{"compound": "Ni3Sn2Bi2", "space_group": "Cm, #8", "system": "+1% uniaxial strain along [100]", "method": "GGA-PBE", "density of states within about 0.2 eV of the Fermi level [states/eV per atom]": 0.523, "energy relative to the unstrained cell [meV/atom]": 0.524, "uniaxial stress, positive in tension [GPa]": 0.990}
{"compound": "diamond cubic tin", "method": "WC", "density of states within about 0.2 eV of the Fermi level [states/eV per atom]": 0.069, "shear modulus (Hill average) [GPa]": 21.79, "Young's modulus (Hill average) [GPa]": 55.78, "elastic constant C11 [GPa]": 62.58, "elastic constant C12 [GPa]": 31.98, "elastic constant C44 [GPa]": 27.62, "observed": "C11 69 GPa (cubic, single crystal), C12 29 GPa (diamond), C44 36.2 GPa (semiconducting form); Sn (I41/amd): Young's modulus 55 GPa (polycrystal, rolled); Sn (tetragonal, I41/amd): shear modulus 18 GPa (298 K)"}
{"compound": "Sr2SbNbO6", "space_group": "P4/mmm", "method": "GGA-PBEsol", "density of states within about 0.2 eV of the Fermi level [states/eV per atom]": 0.154}
{"compound": "SnReS3Se", "space_group": "P3m1, #156", "method": "vdW-DF", "density of states within about 0.2 eV of the Fermi level [states/eV per atom]": 0.463, "spin polarisation near the Fermi level [%]": 50.16, "largest spin moment on one atom [μB]": 0.821}